formula & symmetry & functional & B_0 [GPa] \\
\hline
HfZr3 & P63/mmc & r²SCAN+rVV10 & 101 \\